formula & system & functional & remark & result \\
\hline
CH$_{3}$OH(ads) → CH$_{3}$O(ads) + H(ads) on Mo(110) at a F precoverage of 10.7 nm⁻² & A = 1.12 nm² & harmonic transition-state theory on r2SCAN+rVV10//rev-vdW-DF2 & the same calculation in rev-vdW-DF2 missed its lab check on clean surfaces' barriers; the layer rearranges into a lower form than its reference; the layer has a lower arrangement that the search missed; the barrier may be too high, as the path starts above the reactants' lowest state; counts from the reactant's rearranged layer; the top may be too high, as its layer is in a higher form than the reactant's & base-10 logarithm of the forward reaction rate constant in s⁻¹ at 200 °C 7.9; base-10 logarithm of the forward reaction rate constant in s⁻¹ at 300 °C 8.8; base-10 logarithm of the forward reaction rate constant in s⁻¹ at 400 °C 9.5 \\
elementary step cyclo[C(C(CH$_{2}$)$_{2}$)CHCHC(CH$_{3}$)CHCH]* + O* -> cyclo[C(C(CH$_{2}$)$_{2}$)CCHC(CH$_{3}$)CHCH]* + OH* on the Ru(10$\bar{1}$5) surface & - & harmonic transition-state theory on rev-vdW-DF2 & this method missed its lab check on barriers & log10 of the forward rate coefficient in s⁻¹ per surface site at 200 °C, for unit coverages of the reactants -5.1; log10 of the forward rate coefficient in s⁻¹ per surface site at 300 °C, for unit coverages of the reactants -2.0; log10 of the forward rate coefficient in s⁻¹ per surface site at 400 °C, for unit coverages of the reactants 0.1; log10 of the backward rate constant in site⁻¹ s⁻¹ at 300 °C and unit coverages -0.1 \\